Calculated properties

Calculations on gaseous MoHF3 with PBE0-D3(BJ) yield a permanent electric dipole moment of 0.58 D, an E_HOMO of -7.46 eV, a computed HOMO-LUMO separation of 4.96 eV, a zero-point vibrational correction of 33.2 kJ/mol, a standard molar entropy S°_m(298 K) of 321 J/(mol K) and a calculated harmonic wavenumber of the strongest IR absorption band of 712 cm-1. With ωB97M-V without VV10//ωB97X-D3(BJ), we obtain for gaseous ZrOBr2 (name: dibromooxozirconium) a net dipole moment of 1.93 D. Calculations on gaseous Co(CO)2(NO)(NH3) with PBE0-D3(BJ) yield a permanent electric dipole moment of 5.36 D, an E_HOMO of -5.91 eV, a computed HOMO-LUMO separation of 4.35 eV, a zero-point vibrational correction of 163.9 kJ/mol, a standard molar entropy S°_m(298 K) of 420 J/(mol K) and a calculated harmonic wavenumber of the strongest IR absorption band of 2083 cm-1. With scalar-relativistic r²SCAN, we obtain for an isolated neutral H–Hf atom pair (most stable electronic state found, plus sign indicates excess positive charge on the Hf side) an electric dipole moment at an internuclear distance of 0.07 Å of 0.09 D, an electric dipole moment at an internuclear distance of 0.1 Å of 0.15 D, an electric dipole moment at an internuclear distance of 0.125 Å of 0.18 D, an electric dipole moment at an internuclear distance of 0.15 Å of 0.21 D, an electric dipole moment at an internuclear distance of 0.2 Å of 0.25 D and an electric dipole moment at an internuclear distance of 0.25 Å of -0.01 D. Calculations on an isolated neutral Cu–Pd atom pair (most stable electronic state found, plus sign indicates excess positive charge on the Pd side) with scalar-relativistic r²SCAN yield an electric dipole moment at an internuclear distance of 2.2 Å of 0.43 D. With ωB97M-V without VV10//ωB97X-D3(BJ), we obtain for gaseous MoO(OMe) (name: methoxooxomolybdenum) a net dipole moment of 2.97 D. Calculations on gaseous WEt6 with PBE0-D3(BJ) yield a permanent electric dipole moment of 1.08 D, an E_HOMO of -6.40 eV, a computed HOMO-LUMO separation of 4.70 eV, a zero-point vibrational correction of 1029.2 kJ/mol, a standard molar entropy S°_m(298 K) of 592 J/(mol K) and a calculated harmonic wavenumber of the strongest IR absorption band of 3033 cm-1. Calculations on an isolated neutral Cr–Y atom pair (most stable electronic state found, plus sign indicates excess positive charge on the Y side) with scalar-relativistic r²SCAN yield an electric dipole moment at an internuclear distance of 1.2 Å of 0.06 D, an electric dipole moment at an internuclear distance of 1.3 Å of 0.21 D, an electric dipole moment at an internuclear distance of 1.4 Å of 0.47 D, an electric dipole moment at an internuclear distance of 1.5 Å of 0.85 D, an electric dipole moment at an internuclear distance of 1.6 Å of 2.69 D and an electric dipole moment at an internuclear distance of 1.8 Å of 2.80 D. With scalar-relativistic r²SCAN, we obtain for an isolated neutral N–Se atom pair (most stable electronic state found, plus sign indicates excess positive charge on the Se side) an electric dipole moment at an internuclear distance of 1.5 Å of 2.16 D. With ωB97X-D3(BJ), we obtain for gaseous RuH(OH)(CO)3 a net dipole moment of 1.14 D. Calculations on an isolated neutral Li–B atom pair (most stable electronic state found, plus sign indicates excess positive charge on the B side) with scalar-relativistic r²SCAN yield an electric dipole moment at an internuclear distance of 1.2 Å of -3.37 D, an electric dipole moment at an internuclear distance of 1.3 Å of -3.37 D, an electric dipole moment at an internuclear distance of 1.4 Å of -3.46 D, an electric dipole moment at an internuclear distance of 1.5 Å of -3.64 D, an electric dipole moment at an internuclear distance of 1.6 Å of -3.89 D and an electric dipole moment at an internuclear distance of 1.8 Å of -5.29 D. Calculations on gaseous AlH2(NEt2) with PBE0-D3(BJ) yield a permanent electric dipole moment of 1.15 D, an E_HOMO of -6.45 eV, a computed HOMO-LUMO separation of 5.61 eV, a zero-point vibrational correction of 401.5 kJ/mol, a standard molar entropy S°_m(298 K) of 375 J/(mol K) and a calculated harmonic wavenumber of the strongest IR absorption band of 1924 cm-1. Calculations on gaseous GaCl3(NH3) (name: amminetrichlorogallium) with ωB97M-V without VV10//ωB97X-D3(BJ) yield a net dipole moment of 6.04 D. With PBE0-D3(BJ), we obtain for gaseous Cu(hfac)2(PMe3) (hfac: hexafluoroacetylacetonato) a permanent electric dipole moment of 6.64 D, an E_HOMO of -7.22 eV, a computed HOMO-LUMO separation of 4.32 eV, a zero-point vibrational correction of 654.3 kJ/mol, a standard molar entropy S°_m(298 K) of 884 J/(mol K) and a calculated harmonic wavenumber of the strongest IR absorption band of 1239 cm-1. Calculations on gaseous AuMe (name: methylgold) with ωB97M-V without VV10//ωB97X-D3(BJ) yield a net dipole moment of 0.80 D. With PBE0-D3(BJ), we obtain for gaseous HfBr(OMe)3 a permanent electric dipole moment of 3.70 D, an E_HOMO of -7.79 eV, a computed HOMO-LUMO separation of 7.35 eV, a zero-point vibrational correction of 328.6 kJ/mol, a standard molar entropy S°_m(298 K) of 506 J/(mol K) and a calculated harmonic wavenumber of the strongest IR absorption band of 1223 cm-1. With rev-vdW-DF2, we obtain for gaseous Ga2(C3H7S)6 (C3H7S has SMILES CC(C)[S-]) (from the crystal with space group P-1, 1 formula unit per primitive cell, hypothetical packing copied from the Al analogue, an ordered model of a disordered crystal) a permanent electric dipole moment (μ) of 0.00 D and an average Ga-S bond distance of 2.315 Å. Calculations on gaseous Ge(NH2) (name: amidogermanium) with ωB97M-V without VV10//ωB97X-D3(BJ) yield a net dipole moment of 1.31 D. Calculations on gaseous GeMe3(NEt2) (name: (diethylamino)trimethylgermane) with ωB97M-V without VV10//ωB97X-D3(BJ) yield a net dipole moment of 0.44 D. Calculations on gaseous Cu(C7H12NS2)2 (C7H12NS2 has SMILES S=C([S-])N1CCCCCC1) (from the crystal with space group P21/c, 2 formula units per primitive cell) with rev-vdW-DF2 yield a permanent electric dipole moment (μ) of 0.00 D and an average Cu-S bond distance of 2.315 Å. Calculations on gaseous Sc(C2H5)Br2 with ωB97X-D3(BJ) yield a net dipole moment of 3.17 D. Calculations on gaseous BI with PBE0-D3(BJ) yield a permanent electric dipole moment of 1.39 D, an E_HOMO of -7.21 eV, a computed HOMO-LUMO separation of 4.84 eV, a zero-point vibrational correction of 3.5 kJ/mol, a standard molar entropy S°_m(298 K) of 233 J/(mol K) and a calculated harmonic wavenumber of the strongest IR absorption band of 586 cm-1. Calculations on an isolated pair of neutral He and Ne atoms (lowest electronic state found, positive if the Ne end is positive) with scalar-relativistic r²SCAN yield an electric dipole moment at an internuclear distance of 2 Å of 0.01 D, an electric dipole moment at an internuclear distance of 2.2 Å of 0.00 D and an electric dipole moment at an internuclear distance of 2.4 Å of 0.00 D. Calculations on gaseous [GaPh3]2 with PBE0-D3(BJ) yield a permanent electric dipole moment of 0.00 D, an E_HOMO of -7.04 eV, a computed HOMO-LUMO separation of 5.00 eV, a zero-point vibrational correction of 1434.0 kJ/mol, a standard molar entropy S°_m(298 K) of 861 J/(mol K) and a calculated harmonic wavenumber of the strongest IR absorption band of 725 cm-1.